## HfTiNbN3 (P3m1), (11-20) surface, 9.3 Å film
DFT-HSE06 results
electronic density of states near the Fermi level (within about 0.2 eV): 0.325 states/eV per atom

## Na₃AuIn₂ (Fd-3m), V_In×, 24-atom cell, from the pure elements
PET-OMat-S (machine-learned potential) results
E_f: 0.7 eV

## In₇N₃P₃As (Cm)
DFT-PBEsol results
electronic density of states near the Fermi level (within about 0.4 eV): 0.051 states/eV per atom
Voigt–Reuss–Hill shear modulus: 34.90 GPa
Young's modulus E in the Hill approximation: 92.10 GPa
Hill-averaged Poisson ratio: 0.319
theoretical Vickers hardness (Hv, empirical model): 5.270 GPa

## Ba₄SiCl₄ (C2/m), (001) face, 9.7 Å film
MS1 results
remark: doubtful: it includes the strain energy of another functional's geometry
γ_surf: 0.1 J/m²

## MoPt₄ (I4/mmm), (110) face, 5.8 Å film
PET-OMAD-S (machine-learned potential) results
γ_surf: 2.5 J/m²

## Mg₂ZnHgSSe₃ (Pm)
DFT-HSE06 results
calculated energy gap: 1.9 eV

## Ca₂MgRh₃ (P6₃/mmc)
MACE-MPA-0 (machine-learned potential) results
bulk modulus: 84 GPa

## Zr₂Ti₃Al₃ (F222)
EAM (force field) results
V/N: 19 A^3/atom

## Ti₂WPd₃Ge₃ (Amm2)
DFT-HSE06 results
electronic density of states near the Fermi level (within about 0.4 eV): 0.513 states/eV per atom

## HfCoGe₂ (P4/nmm), (100) face, 11.3 Å film
DFT-r2SCAN results
average distance from each atom to its closest neighbor: 2.475 Å
extent of the slab's atomic coordinates along the surface normal: 9.948 Å
shortest interatomic distance d_min: 2.239 Å

## TaTiMoAl₈Ni (P3m1)
LAK results
electronic density of states near the Fermi level (within about 0.4 eV): 0.371 states/eV per atom

## WMoS₂Se₂ (P-6m2), W-site vanadium (next to 6 S), 1 in 6
MS-B86bl results
remark: doubtful
total magnetic moment per cell: 0.297 μ_B
maximum site-projected spin moment: 0.225 μ_B

## La2ZrRh4Sb3 (P-4m2), neutral Sb vacancy (4-fold site), 30-atom cell
DFT-r2SCAN results
electronic density of states near the Fermi level (within about 0.4 eV): 0.692 states/eV per atom

## CaYPt₂ (Amm2), (110) face, 10.0 Å film
DFT-PBEsol results
work function φ: 3.3 eV

## Ti4CoSn (P4/mcc), (101) surface, 8.0 Å film
DFT (LDA) results
remark: doubtful: it includes the strain energy of another functional's geometry
γ_surf: 1.7 J/m²

## TaRuCoAl (F-43m), Zn substituting for Al, 1 in 8
DFT-PBEsol results
substitutional energy: 0.8 eV